DFT results

## α-quartz SiO2(0001) with 9.7 geminal silanols per nm², surface O atom (bonded to Si, and to Si of the adsorbate; accepting an H bond from O; 0.1 Å above the adsorbate-free surface's top heavy atom) beside the adsorbed product of the step O-H* + SiMe3(NMe2) → O-SiMe3* + HNMe2, coverage 0.70 per nm²
PBEsol ΔSCF on r2SCAN+rVV10 geometries results
remark: its lab check passed, but had no case like this; the product may have lower forms
BE(O 1s) relative to E_vac of the surface prior to adsorption (single-line experimental calibration): 537.68 eV
ΔE_B(O 1s) relative to the substrate line: -0.29 eV